Calculated properties

We ran r2SCAN ΔSCF on the nearest metal to an H on metal at an O vacancy holding one H (charge +1) in amorphous In-Zn oxide (In:Zn = 1:5) (remark: not checked against measurements; a learned potential made the glass; some sites include a lasting rearrangement of the glass) and found that its site-to-site variation (1σ) in the Zn 2p core-level shift across the 18 sites where the atom in question is Zn is 0.18 eV.

When the metal atom (of those within 4 Å) whose 1s level changes most at interstitial H (charge +1) in amorphous In-Ga-Zn oxide (In:Ga:Zn = 2:1:2) is calculated with r2SCAN ΔSCF (remark: not checked against measurements; a learned potential made the glass; some sites aren't minima in HSE06; some sites include a lasting rearrangement of the glass), the site-to-site variation (1σ) in the Zn 2p core-level shift across the 14 sites where the atom in question is Zn is 0.36 eV.

When the nearest metal to an H on metal at interstitial H (charge -1) in amorphous In-Ga-Zn oxide (In:Ga:Zn = 3:1:1) is calculated with HSE06 ΔSCF on r2SCAN geometries (remark: not checked against measurements; a learned potential made the glass; some sites include a lasting rearrangement of the glass; most sites probably have a lower form), the site-to-site variation (1σ) in the Zn 2p core-level shift across the 11 sites where the atom in question is Zn is 0.15 eV.